* gas-phase electron-impact dissociative ionization e + PdI₂ → PdI⁺ + I + 2e: B2GP-PLYP-D3(BJ)//ωB97X-D3(BJ) (remark: not checked against measurements; includes a large, rough spin-orbit shift; a ground state's spin is unsure) E_th (thermochemical, 0 K) 10.57 eV
* the gas-phase dissociative ionization e⁻ + SiH(NHMe) → SiH⁺ + NHMe + 2 e⁻: r2SCAN-D4//ωB97X-D3(BJ) (remark: not checked against measurements) E_th (thermochemical, 0 K) 12.32 eV
* dissociative electron attachment to gas-phase CF₂ClI yielding CF₂Cl⁻ + I: ωB97M-V//ωB97X-D3(BJ) (remark: not checked against measurements) E_th (thermochemical, 0 K) -0.04 eV
* the gas-phase ion-pair formation e⁻ + CH3CHFCH3 → CH3CHF⁺ + CH3⁻ + e⁻, parent molecule: 2-fluoropropane: r2SCAN-D4//ωB97X-D3(BJ) (remark: not checked against measurements) E_th (thermochemical, 0 K) 11.59 eV
* gas-phase ion-pair formation e⁻ + SiF(OMe)3 → Si(OMe)3⁺ + F⁻ + e⁻: B2GP-PLYP-D3(BJ)//ωB97X-D3(BJ) (remark: not checked against measurements) E_th (thermochemical, 0 K) 9.63 eV
* dissociative electron attachment to gas-phase Ge(OH) giving OH⁻ and Ge: CCSD(T)//ωB97X-D3(BJ) (remark: not checked against measurements; an atom's spin-orbit lowering may be too small) E_th (thermochemical, 0 K) 2.43 eV
* gas-phase dissociative ionization e⁻ + InMe2Ph → InMe2⁺ + Ph + 2 e⁻: B2GP-PLYP-D3(BJ)//ωB97X-D3(BJ) (remark: not checked against measurements) E_th (thermochemical, 0 K) 9.04 eV
* fragmentation of gaseous CH₃CHF₂ into CHF₂ and CH₃⁻ upon electron capture, parent molecule: 1,1-difluoroethane: PBE0-D3(BJ)//ωB97X-D3(BJ) (remark: not checked against measurements) E_th (thermochemical, 0 K) 4.05 eV
* electron-induced loss of a singly charged fluorine cation from gas-phase HfHF leaving neutral HfH and 2 free electrons: CCSD(T)//ωB97X-D3(BJ) (remark: not checked against measurements) E_th (thermochemical, 0 K) 24.10 eV
* the gas-phase dissociative ionization e⁻ + SiH2FBr → SiH2F + Br⁺ + 2 e⁻: ωB97M-V//ωB97X-D3(BJ) (remark: not checked against measurements) E_th (thermochemical, 0 K) 15.83 eV
* the gas-phase dissociative ionization e⁻ + Et2S → CH3CH2SCH2⁺ + CH3 + 2 e⁻, parent molecule: diethyl sulfide: r2SCAN-D4//ωB97X-D3(BJ) (remark: not checked against measurements) E_th (thermochemical, 0 K) 10.03 eV
* the gas-phase ion-pair formation e⁻ + SnMe3F → SnMe2F⁺ + CH3⁻ + e⁻: ωB97M-V//ωB97X-D3(BJ) (remark: not checked against measurements) E_th (thermochemical, 0 K) 9.99 eV
* the gas-phase dissociative ionization e⁻ + Zr(MeCp)2(OMe) → Zr(MeCp)2⁺ + OCH3 + 2 e⁻: r2SCAN-D4//ωB97X-D3(BJ) (remark: not checked against measurements) E_th (thermochemical, 0 K) 9.73 eV
* the gas-phase ion-pair formation e⁻ + SiH2(CF3) → SiH2⁺ + CF3⁻ + e⁻: PBE0-D3(BJ)//ωB97X-D3(BJ) (remark: not checked against measurements) E_th (thermochemical, 0 K) 10.12 eV
* the gas-phase ion-pair formation e⁻ + WCl4 → WCl3⁺ + Cl⁻ + e⁻: PBE0-D3(BJ)//ωB97X-D3(BJ) (remark: not checked against measurements; a ground state's spin is unsure) E_th (thermochemical, 0 K) 8.55 eV
* gas-phase electron-impact dissociative ionization e + WF₂Cl₄ → WF₂Cl₃⁺ + Cl + 2e: PBE0-D3(BJ)//ωB97X-D3(BJ) (remark: not checked against measurements) E_th (thermochemical, 0 K) 11.06 eV